Simulation summary

When the reaction C3H9OSi* + H* → C3H10OSi at a full inhibitor layer of (dimethylamino)trimethylsilane (bound by SiMe3(NMe2) + H* → SiC3H9* + C2H7N; 3.1 per nm²) on hydroxyl-covered (-111) face of monoclinic-phase HfO₂ with 2.3 singly coordinated and 2.3 bridging OH species per nm² (cell footprint 1.31 nm²) is calculated with rev-vdW-DF2//r2SCAN+rVV10 (remark: r2SCAN+rVV10 missed its lab check on layers' densities and losses; a lower path may exist), the energy barrier is 0.89 eV.